{"compound": "the reaction N2H4* → NH2NH* + H* on Rh(111) precovered with 3.0 CH2CHCH2 per nm²", "system": "1.01 nm² cell", "method": "optB88-vdW//rev-vdW-DF2", "remark": "the same calculation in rev-vdW-DF2 missed its lab check on clean surfaces' barriers", "forward activation barrier from the adsorbed reactant [eV]": 0.73, "reverse activation barrier from the separately adsorbed products [eV]": 1.07, "transition-state energy relative to that on the clean surface, both referenced to the gas phase [eV]": 0.36}
{"compound": "loss of one F atom from adsorbed OC(O)CC(O)CFO to the Cu(111) surface, leaving OC(O)CC(O)CO* and F*", "method": "rev-vdW-DF2", "remark": "this method missed its lab check; a lower path, on which other bonds change too, may exist", "forward activation barrier from the adsorbed reactant [eV]": 1.22}
{"compound": "fragmentation of adsorbed CH3NH2 into CH3 and NH2 adspecies on Si-terminated TiSi2(111), Strukturbericht C54", "method": "RPBE//rev-vdW-DF2", "forward activation barrier from the adsorbed reactant [eV]": 1.75, "apparent activation barrier, referenced to the gas-phase reactant [eV]": 1.52}
{"compound": "surface reaction SiH3SiH2SiH2* → SiH2SiH2* + SiH3* on the Si termination of TiSi(210) indexed with b < c < a", "method": "optB88-vdW//rev-vdW-DF2", "remark": "the same calculation in rev-vdW-DF2 missed its lab check; an adsorbate has partly split", "forward activation barrier from the adsorbed reactant [eV]": 0.53}
{"compound": "CH3N(C)CH(a) → CH3NC(a) + CH(a) on the cobalt (0001) surface", "method": "r²SCAN+rVV10//rev-vdW-DF2", "remark": "the same calculation in rev-vdW-DF2 missed its lab check", "forward activation barrier from the adsorbed reactant [eV]": 0.57}
{"compound": "the reaction CH3CH(CH3)CHC(CH3)CH3* → CH3C(CH3)CHC(CH3)CH3* + H* on Ru(10-15)", "method": "r²SCAN+rVV10//rev-vdW-DF2", "remark": "the same calculation in rev-vdW-DF2 missed its lab check", "forward activation barrier from the adsorbed reactant [eV]": 0.23, "apparent activation barrier, referenced to the gas-phase reactant [eV]": -2.15}
{"compound": "the reaction Ta(N(CH3)2)4(NH2)* → Ta(N(CH3)2)4(NH)* + H* on N-terminated ε-TaN(10-11)", "method": "optB88-vdW//rev-vdW-DF2", "remark": "the same calculation in rev-vdW-DF2 missed its lab check", "forward activation barrier from the adsorbed reactant [eV]": 0.68}
{"compound": "reaction NbH2(Cp)* → NbH2* + (Cp)* on Si-terminated NbSi2(10-12)", "method": "rev-vdW-DF2", "remark": "this method missed its lab check; the surface itself rearranges; the path may rise further; only an estimate, as no saddle converged; further bonds break past the saddle", "forward activation barrier from the adsorbed reactant [eV]": 3.21}
{"compound": "Mo(NH)Cl2* → Mo(NH)Cl* + Cl* on the Mo/N-terminated β-Mo2N(001) surface", "method": "rev-vdW-DF2", "remark": "this method missed its lab check", "forward activation barrier from the adsorbed reactant [eV]": 0.00}
{"compound": "cleavage of iodine from surface-bound CoI2, with CoI and I both staying adsorbed, on CoSi2(111) terminated by silicon", "method": "optB88-vdW//rev-vdW-DF2", "remark": "the same calculation in rev-vdW-DF2 missed its lab check", "forward activation barrier from the adsorbed reactant [eV]": 0.30}
{"compound": "reaction Al(CH3)3* → Al(CH3)2* + CH3* on Al/Ni-terminated NiAl(110) precovered with 3.7 (Cp) per nm²", "system": "lateral cell area: 1.64 nm²", "method": "RPBE//rev-vdW-DF2", "remark": "it may split as it lands; the barrier may be too high, as the path starts above the reactants' lowest state; the saddle has no imaginary mode on a rigid slab; the saddle is mainly another motion than the bond's breaking; the reactant is unbound in this method, so this means little", "forward activation barrier from the adsorbed reactant [eV]": 1.83}
{"compound": "bond-breaking step that turns adsorbed CH3CH into adsorbed CH2CH plus hydrogen adatom on Al/Rh-terminated RhAl(110)", "method": "r²SCAN+rVV10//rev-vdW-DF2", "remark": "the same calculation in rev-vdW-DF2 missed its lab check", "forward activation barrier from the adsorbed reactant [eV]": 0.41}
{"compound": "elementary step SiH3Br* → SiH2Br* + H* on Si-terminated MoSi2(10-11) (hexagonal phase)", "method": "r²SCAN+rVV10//rev-vdW-DF2", "remark": "the same calculation in rev-vdW-DF2 missed its lab check; the saddle is mainly another motion than the bond's breaking; further bonds break past the saddle", "forward activation barrier from the adsorbed reactant [eV]": 0.22, "apparent activation barrier, referenced to the gas-phase reactant [eV]": -0.17}
{"compound": "reaction BC* → B* + C* on Si-terminated PtSi(011) (axes b < a < c)", "method": "RPBE//rev-vdW-DF2", "remark": "the surface itself rearranges; a much lower path may exist", "forward activation barrier from the adsorbed reactant [eV]": 2.15}
{"compound": "the reaction CH3NH* → CH2NH* + H* on Ru/Si-terminated CsCl-type RuSi(110)", "method": "RPBE//rev-vdW-DF2", "forward activation barrier from the adsorbed reactant [eV]": 1.14}
{"compound": "the reaction Mo(PhEt)* → Mo* + PhEt* on Mo(321)", "system": "PhEt: ethylbenzene", "method": "rev-vdW-DF2", "remark": "this method missed its lab check; the barrier may be too low, as DFT didn't follow the whole path", "forward activation barrier from the adsorbed reactant [eV]": 0.87}